| Formula | Symmetry | Theory | Result |
|---|---|---|---|
| NiSe2 | P-3m1 | rev-vdW-DF2 | B_0 67 GPa |
| Ag₈Ga | I4/mmm, no. 139 | HSEsol | computed electronic band gap 0.00 eV |